DFT results

MgSiN2 (space group Pmc21) by r2SCAN -> atomic volume 10.6 Å^3/atom
CsY3Zr5N9 (space group P3m1, no. 156) by r2SCAN -> atomic volume 14.0 Å^3/atom